Calculated properties

compound & space group & case & functional & remark & result \\
\hline
As$_2$CrTi & Pmc2$_1$, no. 26 & - & r2SCAN meta-GGA & doubtful & DOS within ~0.2 eV of E$_F$ 0.482 states/eV per atom; spin polarization near E$_F$ 21.43 %; largest atomic spin magnetic moment 3.290 Bohr magnetons \\
Ta3Ru3Cu4 & P3m1 & - & DFT-LDA & - & DOS within ~0.2 eV of E$_F$ 0.925 states/eV per atom \\
As$_2$Mg$_6$Mn & P$\bar{6}$2m, no. 189 & +1.5% [0001] uniaxial strain, lateral dimensions fixed & PBEsol+SOC & - & DOS within ~0.2 eV of E$_F$ 0.618 states/eV per atom; largest atomic spin magnetic moment 3.427 Bohr magnetons; maximum absolute local orbital moment 0.030 Bohr magnetons \\
Al$_2$C$_2$CrMo$_3$ & P3m1, no. 156 & [1$\bar{1}$00], [11$\bar{2}$0] shear strain component = +2.25% & TPSS & - & DOS within ~0.2 eV of E$_F$ 0.650 states/eV per atom \\
NbPt & R$\bar{3}$m, no. 166 & - & GGA-PBEsol & - & DOS within ~0.2 eV of E$_F$ 0.774 states/eV per atom; G$_H$ 88.38 GPa; E$_{VRH}$ 236.2 GPa; ΔE (vs. Pmma phase) 306.9 meV atom⁻¹; Voigt-Reuss-Hill Poisson ratio ν$_{VRH}$ 0.336; longitudinal wave velocity of the polycrystalline aggregate 4.899 km s⁻¹ \\
Ga$_3$Pt$_4$Y$_2$Zn & P$\bar{4}$m2, no. 115 & uniaxially strained by -1.2% along [110] & r2SCAN meta-GGA & - & DOS within ~0.2 eV of E$_F$ 0.399 states/eV per atom; energy relative to the unstrained structure 1.188 meV atom⁻¹; uniaxial stress σ (positive in tension) -1.672 GPa \\
BiIn$_2$Ni$_3$ & P6/mmm, no. 191 & - & GGA-PBEsol & - & DOS within ~0.2 eV of E$_F$ 0.693 states/eV per atom \\
Ba$_2$Bi$_2$Sn & Ibam, no. 72 & - & GGA-PBEsol & - & DOS within ~0.2 eV of E$_F$ 0.471 states/eV per atom \\
ScZrN2 & P4/mmm & - & SCAN & - & DOS within ~0.2 eV of E$_F$ 0.215 states/eV per atom; Fermi velocity averaged over the Fermi surface 8.936 10⁵ m/s \\
C$_4$SiTa$_2$Ti & P3m1, no. 156 & +2% (10$\bar{1}$0) biaxial strain, out-of-plane dimension fixed & vdW-DF-C09 & - & DOS within ~0.2 eV of E$_F$ 0.498 states/eV per atom \\
MoNbTe$_4$ & Amm2, no. 38 & uniaxially strained by +0.8% along [100] & OFR2 & - & DOS within ~0.2 eV of E$_F$ 0.575 states/eV per atom \\
AlIrZr & P$\bar{6}$2m, no. 189 & - & DFT-LDA & - & DOS within ~0.2 eV of E$_F$ 0.588 states/eV per atom \\
Nb2TaMo & Fm-3m & on the lattice of Nb2WMo & r2SCAN meta-GGA & - & DOS within ~0.2 eV of E$_F$ 1.006 states/eV per atom; Fermi velocity averaged over the Fermi surface 6.349 10⁵ m/s \\
AgCu$_6$Ni & P2/m, no. 10 & - & GGA-PBEsol & - & DOS within ~0.2 eV of E$_F$ 0.370 states/eV per atom \\
Hf5ZrZn2O2 & Amm2 & - & GGA-PBEsol & - & DOS within ~0.2 eV of E$_F$ 0.635 states/eV per atom \\
AgNi$_2$Sn$_4$ & R$\bar{3}$m, no. 166 & - & WC & - & DOS within ~0.2 eV of E$_F$ 0.378 states/eV per atom \\
MoRu8 & I4/mmm & - & GGA-PBEsol & - & DOS within ~0.2 eV of E$_F$ 1.113 states/eV per atom \\
NbW7 & P4/mmm & +1.2% uniaxial strain along [110] & HSE06 hybrid DFT & - & DOS within ~0.2 eV of E$_F$ 0.294 states/eV per atom; energy relative to the unstrained structure 3.221 meV atom⁻¹; uniaxial stress σ (positive in tension) 5.372 GPa \\
Co$_2$Cu$_2$MoZr$_3$ & P4mm, no. 99 & cell parameters taken from Ti$_3$MoCo$_2$Cu$_2$ & r2SCAN meta-GGA & - & DOS within ~0.2 eV of E$_F$ 0.554 states/eV per atom; G$_H$ 70.45 GPa; E$_{VRH}$ 194.7 GPa; stiffness matrix element C11 395.1 GPa; stiffness matrix element C12 187.4 GPa; stiffness matrix element C13 244.9 GPa \\
GeSe & P6$_3$/mmc, no. 194 & (10$\bar{1}$0) biaxial strain, ε = +1.2% & SCAN & - & DOS within ~0.2 eV of E$_F$ 0.168 states/eV per atom; Fermi velocity averaged over the Fermi surface 4.371 10⁵ m/s \\
AlFe$_2$Rh$_2$SiTi$_2$ & P$\bar{4}$m2, no. 115 & cell parameters taken from Ti$_2$Fe$_2$Rh$_2$GaAl & r2SCAN meta-GGA & - & DOS within ~0.2 eV of E$_F$ 0.410 states/eV per atom; spin polarization near E$_F$ 99.38 %; largest atomic spin magnetic moment 0.923 Bohr magnetons \\
Ga$_3$Pt$_4$Sr$_2$Ti & P$\bar{4}$m2, no. 115 & - & mBEEF & - & DOS within ~0.2 eV of E$_F$ 0.636 states/eV per atom \\
W4Mo3 & R-3m & -1.2% biaxial strain in the (0001) plane & HSE06 hybrid DFT & - & DOS within ~0.2 eV of E$_F$ 0.350 states/eV per atom; energy relative to the unstrained structure 7.959 meV atom⁻¹; half-trace of the in-plane stress tensor (compression negative) -6.669 GPa \\
Al$_2$AsGa$_2$N$_3$ & P3m1, no. 156 & -3.6% [0001] uniaxial strain, lateral dimensions fixed & HSE06 hybrid DFT & - & DOS within ~0.2 eV of E$_F$ 0.051 states/eV per atom \\
BiSc$_2$Se & Pmmn, no. 59 & - & GGA-PBEsol & - & DOS within ~0.2 eV of E$_F$ 0.476 states/eV per atom; G$_H$ 40.78 GPa; E$_{VRH}$ 103.6 GPa; Voigt-Reuss-Hill Poisson ratio ν$_{VRH}$ 0.270; longitudinal wave velocity of the polycrystalline aggregate 4.343 km s⁻¹; transverse elastic wave velocity in the polycrystal 2.437 km s⁻¹ \\
C$_2$NTi$_3$ & Immm, no. 71 & at p = 6 GPa & vdW-DF3-opt2 & - & DOS within ~0.2 eV of E$_F$ 0.261 states/eV per atom \\
Al$_4$Ge$_2$NiSc$_2$ & I4/mmm, no. 139 & - & GGA-PBEsol & - & DOS within ~0.2 eV of E$_F$ 0.344 states/eV per atom \\
CSi$_7$ & Pm, no. 6 & (100) biaxial strain, ε = +2% & GFN1-xTB (tight binding) & - & DOS within ~0.2 eV of E$_F$ 0.033 states/eV per atom; energy relative to the unstrained structure 8.318 meV atom⁻¹; half-trace of the in-plane stress tensor (compression negative) 3.304 GPa \\
Au$_2$GaMg & Fm$\bar{3}$m, no. 225 & (001) biaxial strain, ε = +1.6% & GGA-PBEsol & - & DOS within ~0.2 eV of E$_F$ 0.285 states/eV per atom; Fermi velocity averaged over the Fermi surface 10.89 10⁵ m/s \\
Pb$_3$Pt$_2$ & P$\bar{3}$m1, no. 164 & cell parameters taken from Pt$_2$In$_3$ & vdW-DF2 & - & DOS within ~0.2 eV of E$_F$ 0.440 states/eV per atom \\
AlGaIrNi & F$\bar{4}$3m, no. 216 & - & r2SCAN meta-GGA & - & DOS within ~0.2 eV of E$_F$ 0.505 states/eV per atom; Fermi velocity averaged over the Fermi surface 5.765 10⁵ m/s \\
BiGeTe$_2$Zr$_2$ & P$\bar{4}$m2, no. 115 & - & M06-SX & - & DOS within ~0.2 eV of E$_F$ 0.226 states/eV per atom \\